crystal & space group & system & theory & remark & total energy with respect to the P3-ordered phase [meV/atom] \\
\hline
GeSi3O8 & P321 & P321 order with 12% unlike pairs & LAK & doubtful: it includes the strain energy of another functional's geometry & -4.982 \\